DFT results

formula	space group	theory	result
Sr4Rh3O10	No. 139	r²SCAN	minimum Rh–O interatomic distance 1.95 Å; minimum Sr–O interatomic distance 2.44 Å
Ba3Ce2O6	No. 12	r2SCAN+U	minimum Ce–O interatomic distance 2.23 Å; minimum Ba–O interatomic distance 2.49 Å
Fr2NpCl6	Fm-3m	r2SCAN+U	minimum Np–Cl interatomic distance 2.61 Å; minimum Fr–Cl interatomic distance 3.83 Å
Zr6C2O3N	No. 12	r²SCAN	minimum Zr–C interatomic distance 2.25 Å; minimum Zr–N interatomic distance 2.26 Å; minimum Zr–O interatomic distance 2.37 Å
Nb5GaSi2	No. 140	r²SCAN	NN Ga–Ga separation 2.55 Å; NN Nb–Nb separation 2.55 Å; minimum Nb–Si interatomic distance 2.67 Å
MgCo2P	Pnma	r²SCAN	minimum Co–P interatomic distance 2.25 Å; minimum Mg–P interatomic distance 2.54 Å
Rh2Zn2Ga	P4/mbm	r²SCAN	minimum Rh–Ga interatomic distance 2.40 Å; minimum Rh–Zn interatomic distance 2.58 Å
Ta3Ga7	No. 12	r²SCAN	minimum Ta–Ga interatomic distance 2.66 Å; NN Ga–Ga separation 2.67 Å
LuBiO3	No. 148	r²SCAN	minimum Lu–O interatomic distance 2.19 Å; minimum Bi–O interatomic distance 2.26 Å
Sr2Cu4Zn5	No. 12	r²SCAN	NN Cu–Cu separation 2.38 Å; minimum Cu–Zn interatomic distance 2.45 Å; minimum Sr–Cu interatomic distance 3.10 Å
ordered K0.5Na0.5OH	No. 140	r²SCAN	minimum O–H interatomic distance 0.96 Å; minimum Na–O interatomic distance 2.27 Å; minimum K–O interatomic distance 2.94 Å
Ta3WRu2	No. 74	r²SCAN	minimum Ta–Ru interatomic distance 2.73 Å; minimum Ta–W interatomic distance 2.73 Å
LiCoS4	No. 14	r²SCAN	NN S–S separation 2.05 Å; minimum Co–S interatomic distance 2.24 Å; minimum Li–S interatomic distance 2.49 Å
Mn3Ti5O16	No. 8	r2SCAN+U	minimum Mn–O interatomic distance 1.87 Å; minimum Ti–O interatomic distance 1.89 Å
CoP4O11	No. 14	r2SCAN+U	minimum P–O interatomic distance 1.46 Å; minimum Co–O interatomic distance 2.05 Å
BiO2	No. 160	r²SCAN	minimum Bi–O interatomic distance 2.04 Å
Sr2Ca2CuCo3O12	No. 6	r2SCAN+U	minimum Co–O interatomic distance 1.78 Å; minimum Cu–O interatomic distance 1.92 Å; minimum Ca–O interatomic distance 2.35 Å; minimum Sr–O interatomic distance 2.44 Å
Pm(SeO3)F	No. 11	r²SCAN	minimum Se–O interatomic distance 1.67 Å; minimum Pm–F interatomic distance 2.27 Å
C8H3BrO4Zn	No. 14	r2SCAN+rVV10	minimum H–C interatomic distance 1.08 Å; minimum C–O interatomic distance 1.26 Å; NN C–C separation 1.38 Å; minimum C–Br interatomic distance 1.89 Å; minimum Zn–O interatomic distance 1.91 Å
Fe4Ni5Zn	Pmmm	r²SCAN	NN Fe–Fe separation 2.46 Å; minimum Fe–Ni interatomic distance 2.49 Å; minimum Ni–Zn interatomic distance 2.52 Å
Ir2B	No. 43	r²SCAN	minimum Ir–B interatomic distance 2.13 Å
LiCdNbO4	Cmcm	r²SCAN	minimum Nb–O interatomic distance 1.84 Å; minimum Li–O interatomic distance 1.92 Å; minimum Cd–O interatomic distance 2.27 Å
La3RuI3	P21/m	r2SCAN+rVV10	minimum La–Ru interatomic distance 2.47 Å; minimum La–I interatomic distance 3.25 Å
CaPTe3	No. 14	r2SCAN+rVV10	NN P–P separation 2.24 Å; minimum P–Te interatomic distance 2.43 Å; minimum Ca–Te interatomic distance 3.19 Å
NiSn4	Ccce	r²SCAN	minimum Ni–Sn interatomic distance 2.70 Å
YAcGeO5	C2/c	r²SCAN	minimum Ge–O interatomic distance 1.77 Å; minimum Y–O interatomic distance 2.12 Å; minimum Ac–O interatomic distance 2.30 Å
La2TeS2	Immm	r2SCAN+rVV10	minimum La–S interatomic distance 2.86 Å; minimum La–Te interatomic distance 3.24 Å
RbTl2CrCl6	No. 14	r2SCAN+U+rVV10	minimum Cr–Cl interatomic distance 2.36 Å; minimum Tl–Cl interatomic distance 3.09 Å; minimum Rb–Cl interatomic distance 3.15 Å
La3Se2S	No. 139	r2SCAN+rVV10	minimum La–S interatomic distance 2.91 Å; minimum La–Se interatomic distance 3.01 Å
Ti6ON2	No. 162	r²SCAN	minimum Ti–N interatomic distance 2.09 Å; minimum Ti–O interatomic distance 2.12 Å
Zr6SnN	No. 148	r²SCAN	minimum Zr–N interatomic distance 2.25 Å; minimum Zr–Sn interatomic distance 3.12 Å
Hf2CrIn	No. 123	r²SCAN	minimum Hf–Cr interatomic distance 2.78 Å; minimum Hf–In interatomic distance 3.06 Å